Computed values

DFT (LDA) predicts that tetragonal MgRh4CoGa2 in P4/mmm (sheared by +2.4% between the [001] and [110] axes) has a computed E_gap of 0.00 eV.